Simulation summary

With r2SCAN, we obtain for ThCr2Si2-type Ir2YSi2 an rms vibrational amplitude of yttrium along a single axis at T = 0 K of 0.038 Å, an rms vibrational amplitude of iridium along a single axis at T = 0 K of 0.027 Å and an rms vibrational amplitude of silicon along a single axis at T = 0 K of 0.043 Å.
Calculations on GaMnYO5 (space group Pbam, orthorhombic) with r2SCAN+U yield an rms vibrational amplitude of yttrium along a single axis at T = 0 K of 0.034 Å, an rms vibrational amplitude of manganese along a single axis at T = 0 K of 0.033 Å, an rms vibrational amplitude of gallium along a single axis at T = 0 K of 0.035 Å and an rms vibrational amplitude of oxygen along a single axis at T = 0 K of 0.052 Å.
With r2SCAN+U, we obtain for CoZn3O4 (space group Pmn21, orthorhombic) an rms vibrational amplitude of zinc along a single axis at T = 0 K of 0.043 Å, an rms vibrational amplitude of cobalt along a single axis at T = 0 K of 0.043 Å and an rms vibrational amplitude of oxygen along a single axis at T = 0 K of 0.054 Å.
Calculations on potassium cobalt formate (KCo(HCO2)3) (space group C2/c, monoclinic) with r2SCAN+U yield an rms vibrational amplitude of potassium along a single axis at T = 0 K of 0.063 Å, an rms vibrational amplitude of cobalt along a single axis at T = 0 K of 0.046 Å, an rms vibrational amplitude of hydrogen along a single axis at T = 0 K of 0.158 Å, an rms vibrational amplitude of carbon along a single axis at T = 0 K of 0.067 Å and an rms vibrational amplitude of oxygen along a single axis at T = 0 K of 0.072 Å.
Calculations on SnZrMnO6 (space group P42nm, tetragonal) with r2SCAN+U yield an rms vibrational amplitude of manganese along a single axis at T = 0 K of 0.034 Å, an rms vibrational amplitude of zirconium along a single axis at T = 0 K of 0.034 Å, an rms vibrational amplitude of tin along a single axis at T = 0 K of 0.030 Å and an rms vibrational amplitude of oxygen along a single axis at T = 0 K of 0.054 Å.
With r2SCAN, we obtain for GdCuOSe (space group P4/nmm) an rms vibrational amplitude of gadolinium along a single axis at T = 0 K of 0.032 Å, an rms vibrational amplitude of copper along a single axis at T = 0 K of 0.058 Å, an rms vibrational amplitude of oxygen along a single axis at T = 0 K of 0.054 Å and an rms vibrational amplitude of selenium along a single axis at T = 0 K of 0.043 Å.
Calculations on Cs3Sr2USe6 (space group C2/m) with r2SCAN+rVV10 yield an rms vibrational amplitude of cesium along a single axis at T = 0 K of 0.049 Å, an rms vibrational amplitude of strontium along a single axis at T = 0 K of 0.044 Å, an rms vibrational amplitude of uranium along a single axis at T = 0 K of 0.030 Å and an rms vibrational amplitude of selenium along a single axis at T = 0 K of 0.046 Å.
Calculations on Nd3NaGeS7 (space group P63, hexagonal) with r2SCAN yield an rms vibrational amplitude of sodium along a single axis at T = 0 K of 0.060 Å, an rms vibrational amplitude of neodymium along a single axis at T = 0 K of 0.036 Å, an rms vibrational amplitude of germanium along a single axis at T = 0 K of 0.040 Å and an rms vibrational amplitude of sulfur along a single axis at T = 0 K of 0.051 Å.
With r2SCAN, we obtain for matlockite-type lanthanum oxychloride an rms vibrational amplitude of lanthanum along a single axis at T = 0 K of 0.033 Å, an rms vibrational amplitude of oxygen along a single axis at T = 0 K of 0.057 Å and an rms vibrational amplitude of chlorine along a single axis at T = 0 K of 0.058 Å.
With r2SCAN+rVV10, we obtain for SnP2O6F2 (space group P-3, trigonal) an rms vibrational amplitude of tin along a single axis at T = 0 K of 0.034 Å, an rms vibrational amplitude of phosphorus along a single axis at T = 0 K of 0.042 Å, an rms vibrational amplitude of oxygen along a single axis at T = 0 K of 0.060 Å and an rms vibrational amplitude of fluorine along a single axis at T = 0 K of 0.065 Å.
Calculations on GdRbTe4 (space group P4/nbm, tetragonal) with r2SCAN+rVV10 yield an rms vibrational amplitude of rubidium along a single axis at T = 0 K of 0.055 Å, an rms vibrational amplitude of gadolinium along a single axis at T = 0 K of 0.037 Å and an rms vibrational amplitude of tellurium along a single axis at T = 0 K of 0.042 Å.
Calculations on Zr3Ni4Bi4 (space group I-42m) with r2SCAN yield an rms vibrational amplitude of zirconium along a single axis at T = 0 K of 0.035 Å, an rms vibrational amplitude of nickel along a single axis at T = 0 K of 0.041 Å and an rms vibrational amplitude of bismuth along a single axis at T = 0 K of 0.030 Å.
Calculations on Sn3MgCa2Te6 (space group C2/m, monoclinic) with r2SCAN+rVV10 yield an rms vibrational amplitude of calcium along a single axis at T = 0 K of 0.055 Å, an rms vibrational amplitude of magnesium along a single axis at T = 0 K of 0.074 Å, an rms vibrational amplitude of tin along a single axis at T = 0 K of 0.047 Å and an rms vibrational amplitude of tellurium along a single axis at T = 0 K of 0.042 Å.
With r2SCAN, we obtain for ZnCdGe2P4 (space group I-4, tetragonal) an rms vibrational amplitude of cadmium along a single axis at T = 0 K of 0.042 Å, an rms vibrational amplitude of zinc along a single axis at T = 0 K of 0.047 Å, an rms vibrational amplitude of germanium along a single axis at T = 0 K of 0.040 Å and an rms vibrational amplitude of phosphorus along a single axis at T = 0 K of 0.048 Å.
Calculations on CaScB2O6 (space group R-3, rhombohedral) with r2SCAN yield an rms vibrational amplitude of calcium along a single axis at T = 0 K of 0.052 Å, an rms vibrational amplitude of scandium along a single axis at T = 0 K of 0.049 Å, an rms vibrational amplitude of boron along a single axis at T = 0 K of 0.057 Å and an rms vibrational amplitude of oxygen along a single axis at T = 0 K of 0.062 Å.
With r2SCAN+U, we obtain for Cu2NiO3 (space group Pmmn) an rms vibrational amplitude of copper along a single axis at T = 0 K of 0.041 Å, an rms vibrational amplitude of nickel along a single axis at T = 0 K of 0.039 Å and an rms vibrational amplitude of oxygen along a single axis at T = 0 K of 0.055 Å.